Task: estimate the DFT-PBE result for the (10-10) ZnSiCl6 surface in R-3 (thickness t = 5.3 Å) (remark: doubtful: the cells may differ in a second way, such as a distortion that only some of them made, so their differences needn't come from the stated change).
Answer: surface energy σ -0.37 J m⁻²

Q: What does PBE+D3(BJ) give for a 2D form of InGaSe2 in P63mc (N = 4 layers)?
A: The average nearest-neighbour interatomic distance is 2.572 angstrom, the thickness t measured between outermost atomic centres is 29.67 angstrom and the average interlayer spacing is 8.183 angstrom.

Task: estimate the MACE-MPA-0 (machine-learned potential) result for Fe8PbSbAs2 in I4mm.
Answer: mean atomic volume 15.2 Å³ per atom

Task: estimate the DFT-PBEsol result for Sn substituting for Si in Heusler Co2MnSi in Fm-3m (1 in 8).
Answer: D(E) averaged from about 0.4 eV below to about 0.4 eV above EF 0.398 states/eV per atom, net μ_spin per cell 40 μB and highest spin moment of any atom 2.903 μB